crystal; case; theory; remark; transition level (+1/-1) below E_c [eV]
F occupying the oxygen site in a-InGaZnO₄ cooled from the melt at 270 K/ps; O site originally coordinated by Ga (1.88 Å), two In (2.08 and 2.36 Å) and Zn (2.28 Å); hybrid DFT (HSE06); "a learned potential made the glass; not checked against measurements; one site in one model; includes a lasting rearrangement of the glass"; -0.47